DFT results

r2SCAN with HSE06 band edges gives Pd2Si on InAlP2(110) (remark: this method failed a lab check: a barrier's change between two contacts on one III–V crystal; this method failed a lab check: a barrier's change between two nitrides or other such compounds on Si or Ge) a Schottky barrier height for electrons of 1.26 eV and a Schottky barrier height for holes of 0.974 eV.
r2SCAN with HSE06 band edges predicts that WSi2 on InAs(110) (remark: this method failed a lab check: a barrier's change between two contacts on one III–V crystal; this method failed a lab check: a barrier's change between two nitrides or other such compounds on Si or Ge) has a Schottky barrier height for electrons of -0.643 eV and a Schottky barrier height for holes of 0.892 eV.
r2SCAN+rVV10 with HSE06 band edges predicts that the Er (0001)/WS2 (0001) contact (remark: this method failed a lab check: a barrier's change between two metals on one substrate; 4f levels left out) has a Schottky barrier height for electrons of 0.548 eV and a Schottky barrier height for holes of 0.956 eV.
r2SCAN+rVV10 with HSE06 band edges gives the AuSn (10-10)/AgInSe2 (101) contact (remark: this method failed a lab check: a barrier's change between two metals on one substrate) a Schottky barrier height for electrons of -0.0923 eV and a Schottky barrier height for holes of 0.975 eV.
r2SCAN+rVV10 with HSE06 band edges gives P6/mmm TaB2(0001) on P6/mmm Li3N(10-10) (remark: this method failed a lab check: a barrier's change between two metals on one substrate) a Schottky barrier height for electrons of 0.345 eV and a Schottky barrier height for holes of 1.66 eV.
r2SCAN+rVV10 with HSE06 band edges predicts that the Ag (111)/BaCO3 (100) contact (remark: this method failed a lab check: a barrier's change between two metals on one substrate) has a Schottky barrier height for electrons of 3.00 eV and a Schottky barrier height for holes of 3.26 eV.
r2SCAN with HSE06 band edges predicts that In in contact with SiGe (110) has a Schottky barrier height for electrons of 0.881 eV and a Schottky barrier height for holes of 0.153 eV.
r2SCAN+rVV10 with HSE06 band edges predicts that the TiAlN2 (001) [rock salt (100)]/MgO (100) contact, fit 2 (remark: this method failed a lab check: a barrier's change between two metals on one substrate) has a Schottky barrier height for electrons of 2.00 eV and a Schottky barrier height for holes of 4.70 eV.
r2SCAN with HSE06 band edges gives Rh in contact with GaP (110) (remark: this method failed a lab check: a barrier's change between two contacts on one III–V crystal; this method failed a lab check: a barrier's change between two nitrides or other such compounds on Si or Ge) a Schottky barrier height for electrons of 1.35 eV and a Schottky barrier height for holes of 0.884 eV.
r2SCAN+rVV10 with HSE06 band edges gives monolayer GaTe on Ru(0001) (remark: this method failed a lab check: a barrier's change between two contacts, against spectra) a Schottky barrier height for electrons of 0.755 eV and a Schottky barrier height for holes of 1.37 eV.
r2SCAN+rVV10 with HSE06 band edges predicts that R-3m Bi4Se3(0001) on P3221 SiO2(10-10) (remark: this method failed a lab check: a barrier's change between two metals on one substrate) has a Schottky barrier height for electrons of 3.33 eV and a Schottky barrier height for holes of 4.54 eV.
r2SCAN+rVV10 with HSE06 band edges gives the CuAl2 (101)/Ge (100) contact (remark: this method failed a lab check: a barrier's change between two metals on one substrate) a Schottky barrier height for electrons of 0.678 eV and a Schottky barrier height for holes of -0.00723 eV.
r2SCAN+rVV10 with HSE06 band edges predicts that the TiRu (110)/hexagonal MoTe2 (0001) contact (remark: this method failed a lab check: a barrier's change between two metals on one substrate) has a Schottky barrier height for electrons of 0.310 eV and a Schottky barrier height for holes of 0.899 eV.
r2SCAN+rVV10 with HSE06 band edges predicts that the HfB2 (10-11)/BaAl2O4 (0001) contact (remark: this method failed a lab check: a barrier's change between two metals on one substrate) has a Schottky barrier height for electrons of 1.93 eV and a Schottky barrier height for holes of 3.71 eV.
r2SCAN with hybrid band edges gives an Al2Mg2O5/GaN gate stack (remark: a learned potential made the glass; this method failed a lab check: barrier for electrons) a conduction band offset (Al2Mg2O5 minus GaN) of 1.88 eV.
r2SCAN+rVV10 with HSE06 band edges predicts that the Al (110)/RbNdSe2 (10-14) contact (remark: this method failed a lab check: a barrier's change between two metals on one substrate; 4f levels left out) has a Schottky barrier height for electrons of 0.646 eV and a Schottky barrier height for holes of 1.86 eV.